According to r2SCAN ΔSCF on r2SCAN+rVV10 geometries, a surface Co atom (bonded to H and 7 Si, and to C of the adsorbate; 0.4 Å below the adsorbate-free surface's top heavy atom) beside intact adsorbed MgCp2 on bare CoSi2(111), ending in a Si-Co-Si trilayer (coverage 0.91 per nm²) (remark: its lab check passed, but had no case like this; partly dissociated, with a bond stretched by over 18%) has a ΔBE(Co 2p3/2) vs. the substrate peak of -0.10 eV, a ΔBE_initial(Co 2p3/2) vs. substrate peak of 0.07 eV and a core-hole screening contribution to the Co 2p3/2 BE shift relative to the substrate signal of -0.17 eV.

At the PBEsol ΔSCF on r2SCAN+rVV10 geometries level, a surface Co atom (bonded to 9 Co, and to C of the adsorbate; 0.1 Å above the adsorbate-free surface's top heavy atom; one of 6 alike) beside reacted InMe3 (split into CH3In (on Co) and 2 × CH3 (on Co)) on bare Co(0001) (coverage 1.19 per nm²) (remark: its lab check passed, but had no case like this; other products may be lower; about the mean of a spin-split line) shows a ΔBE(Co 2p3/2) vs. the substrate peak of -0.14 eV.